Simulation summary

Task: estimate the r2SCAN meta-GGA result for a regular Hf atom (as a self-trapping site) near the interface of HfO2/SiO2 on Si(001) (0.7 Å into the amorphous SiO2 from interface 2, the first interface of SiO2 with HfO2, at a site bonded to 5 O) (remark: one site in one model; shallow levels aren't counted).
Answer: stable charge state throughout the Si band gap 0.00 e

Q: What does TASK give for a regular Si atom (as a self-trapping site) near the interface of SiO2 on Si(110) (4.4 Å from interface 1 in a-SiO2, coordinated by 4 O) (remark: one site in one model; shallow levels aren't counted)?
A: The stable charge state throughout the Si band gap is 0.00 e.

Q: What does r2SCAN meta-GGA give for interstitial O near the interface of Si4O5N2 on Si(001) (0.1 Å into the amorphous Si4O5N2 from interface 1, bonded to 2 Si at charge 0, bonded to 2 Si at charge -2) (remark: one site in one model; shallow levels aren't counted)?
A: The stable charge state throughout the Si band gap is 0.00 e.

Task: estimate the HISS result for interstitial H near the Si(001)/HfO2 interface (0.7 Å into the amorphous HfO2 from interface 1, the upper (001) face of Si against HfO2, bonded to 1 O at charge +1, bonded to 1 Hf + 1 Si at charge -1) (remark: one site in one model; shallow levels aren't counted; its depth differs with its charge).
Answer: stable charge state throughout the Si band gap 1 e